Within DD-PBE0, Cl_O in a-InGaZnO4 (cooling rate 270 K/ps) (O site with d(O–Ga) = 1.82 Å and d(O–In) = 2.14, 2.32 Å in the defect-free cell) (remark: a learned potential made the glass; not checked against measurements; one site in one model; includes a lasting rearrangement of the glass) is found to have an E_CBM - E(+1/-1) of -0.08 eV.